a-InGaZnO4 at a low density of 5.24 g/cm³, O atom (neighbours Ga at 1.81 Å (which has 3 O), Zn at 1.94 Å (4 O), Zn at 1.95 Å (4 O); 2.88 Å from the defect) at an O vacancy (charge +1; the missing O was bonded to 2 Ga and 1 Zn; nearest metals Ga at 1.7 Å, Ga at 1.8 Å, Zn at 3.3 Å, Ga at 3.9 Å and In at 3.9 Å); LAK on r2SCAN geometries (remark: not checked against measurements; a learned potential made the glass; this form is never the stable one in HSE06); ¹⁷O isotropic hyperfine coupling constant: -44.0 MHz; smallest-magnitude ¹⁷O A-tensor principal component: -33.1 MHz; oxygen-17 principal hyperfine parameter A of intermediate magnitude: -33.7 MHz; principal ¹⁷O hyperfine coupling constant of largest magnitude: -65.3 MHz
amorphous indium-zinc oxide (5:1 In:Zn), O atom (neighbours In at 2.19 Å (which has 5 O), In at 2.19 Å (6 O), In at 2.23 Å (4 O), In at 2.38 Å (6 O); 2.92 Å from the defect) at an O vacancy (charge +1; the missing O was bonded to 4 In; nearest metals In at 1.9 Å, In at 2.1 Å, In at 2.4 Å, In at 2.9 Å and In at 3.7 Å); HSE06 on r2SCAN geometries (remark: not checked against measurements; a learned potential made the glass; it may ionize in a larger cell; this form is never the stable one in HSE06); ¹⁷O isotropic hyperfine coupling constant: -88.0 MHz; smallest-magnitude ¹⁷O A-tensor principal component: -76.0 MHz; oxygen-17 principal hyperfine parameter A of intermediate magnitude: -76.0 MHz; principal ¹⁷O hyperfine coupling constant of largest magnitude: -112 MHz
amorphous Ga2O3, O atom (neighbours Ga at 1.85 Å (which has 4 O), Ga at 1.94 Å (4 O), Ga at 1.98 Å (5 O); 3.49 Å from the defect) at an O vacancy (charge +1; the missing O was bonded to 3 Ga; nearest metals Ga at 1.9 Å, Ga at 2.3 Å, Ga at 2.9 Å, Ga at 3.2 Å and Ga at 3.5 Å); LAK on r2SCAN geometries (remark: not checked against measurements; a learned potential made the glass; this form is never the stable one in HSE06); ¹⁷O isotropic hyperfine coupling constant: -49.5 MHz; smallest-magnitude ¹⁷O A-tensor principal component: -40.1 MHz; oxygen-17 principal hyperfine parameter A of intermediate magnitude: -40.4 MHz; principal ¹⁷O hyperfine coupling constant of largest magnitude: -68.0 MHz
amorphous indium gallium zinc oxide with an atomic ratio of In:Ga:Zn = 1:1:2, O atom (neighbours Ga at 1.83 Å (which has 3 O), Ga at 1.86 Å (4 O), Zn at 2.05 Å (4 O); 2.79 Å from the defect) at an O vacancy (charge +1; the missing O was bonded to 1 Ga and 3 Zn; nearest metals Ga at 1.8 Å, Zn at 2.1 Å, Zn at 2.2 Å, Zn at 2.2 Å and In at 2.9 Å); LAK on r2SCAN geometries (remark: not checked against measurements; a learned potential made the glass; it may ionize in a larger cell; this form is never the stable one in HSE06); ¹⁷O isotropic hyperfine coupling constant: -59.2 MHz; smallest-magnitude ¹⁷O A-tensor principal component: -48.5 MHz; oxygen-17 principal hyperfine parameter A of intermediate magnitude: -48.6 MHz; principal ¹⁷O hyperfine coupling constant of largest magnitude: -80.5 MHz
amorphous indium-gallium oxide (1:5 In:Ga), O atom (neighbours Ga at 1.89 Å (which has 3 O), Ga at 1.93 Å (5 O), Ga at 1.94 Å (4 O); 2.62 Å from the defect) at an O vacancy holding one H (charge 0; as H on metal; the missing O was bonded to 3 Ga; nearest metals Ga at 1.8 Å, Ga at 1.9 Å, Ga at 2.2 Å, Ga at 3.3 Å and In at 3.9 Å); DFT (r2SCAN) (remark: not checked against measurements; a learned potential made the glass; the structure isn't a minimum in HSE06; this form is never the stable one in HSE06); ¹⁷O isotropic hyperfine coupling constant: -92.0 MHz; smallest-magnitude ¹⁷O A-tensor principal component: -82.0 MHz; oxygen-17 principal hyperfine parameter A of intermediate magnitude: -83.0 MHz; principal ¹⁷O hyperfine coupling constant of largest magnitude: -110 MHz
amorphous indium gallium zinc oxide with an atomic ratio of In:Ga:Zn = 1:3:6, O atom (neighbours Ga at 1.90 Å (which has 3 O), Zn at 1.93 Å (4 O), Zn at 1.99 Å (4 O), Zn at 2.28 Å (5 O); 2.73 Å from the defect) at an O vacancy (charge +1; the missing O was bonded to 2 Ga and 1 Zn; nearest metals Ga at 1.8 Å, Zn at 2.2 Å, Ga at 2.3 Å, Zn at 3.1 Å and Ga at 3.1 Å); DFT (r2SCAN) (remark: not checked against measurements; a learned potential made the glass; it may ionize in a larger cell; this form is never the stable one in HSE06); ¹⁷O isotropic hyperfine coupling constant: -77.0 MHz; smallest-magnitude ¹⁷O A-tensor principal component: -66.0 MHz; oxygen-17 principal hyperfine parameter A of intermediate magnitude: -66.0 MHz; principal ¹⁷O hyperfine coupling constant of largest magnitude: -99.0 MHz